compound, symmetry, case, method, remark, defect formation energy [eV]
NbTa₄TiC₆, P3m1, "neutral Ta_Nb defect, supercell size: 48 atoms, reference: pure elements", PET-MAD-S 1.6 (machine-learned potential), -, -0.13
CuAuCs₄As₂, C2/m, "neutral V_Au defect, supercell size: 32 atoms, reference: pure elements", DFT-PBEsol, -, 1.55
Au₆HfMg₅, P1̄, "neutral Hf_Mg defect (site 1 of 3), supercell size: 24 atoms, reference: pure elements", DFT-HSE06, doubtful: it includes the strain energy of another functional's geometry, 0.61
GeS, Amm2, "neutral Hᵢ defect, in the germanium-rich limit, using a cell of 24 atoms", PET-OMAD-S (machine-learned potential), doubtful: it includes the strain energy of another functional's geometry, 0.40
Ir₂Hf₂La, I4/mmm, "neutral Laᵢ defect, supercell size: 25 atoms, reference: pure elements", r²SCAN+SOC, doubtful: it includes the strain energy of another functional's geometry, 3.18
TiTaGe, P31m, "neutral Ta vacancy, 27-atom cell, from the pure elements", DFT-PBEsol, -, 2.25
CaLaAl2Si2, P-3m1, "neutral Ca interstitial, 24-atom cell, from the pure elements", DFT-r2SCAN, -, 2.44
VTi₁₀Sb₅, C2, "neutral Vac_Ti defect (6-fold site), supercell size: 32 atoms, reference: pure elements", DFT-PBEsol, -, 1.44
InCu₆Si, Pmm2, "neutral Hᵢ defect, supercell size: 32 atoms, reference: pure elements", optPBE-vdW, doubtful: it includes the strain energy of another functional's geometry, 0.98
Zn₆HfSc₂, P6/mmm, "neutral Sc_Zn defect, supercell size: 27 atoms, reference: pure elements", AM05, doubtful: it includes the strain energy of another functional's geometry, 1.24
Hf2ZrNbN4, P4/mmm, "neutral N vacancy (next to 4 Hf and 2 Zr), 32-atom cell, from the pure elements", DFT-PBEsol, doubtful, 3.46
Ga₃Zn₄Ba₂Si, P4̄m2, "neutral V_Zn defect (site 3 of 3), supercell size: 30 atoms, reference: pure elements", r²SCAN+SOC, doubtful: it includes the strain energy of another functional's geometry, 0.97
GaIn₂BSb₄, Pmm2, "neutral V_Ga defect, supercell size: 32 atoms, reference: pure elements", r²SCAN+SOC, doubtful: it includes the strain energy of another functional's geometry, 1.84
PdPt₆Mg, Fm3̄m, "neutral V_Pt defect, supercell size: 32 atoms, reference: pure elements", DFT-r2SCAN, doubtful, 1.56
HfTiO4, Pnc2, "neutral Ti vacancy, 24-atom cell, from the pure elements", DFT-r2SCAN, -, 16.62
In₄N₃As, P3m1, "neutral V_N defect (site 1 of 3), supercell size: 32 atoms, reference: pure elements", DFT-PBEsol, -, 1.07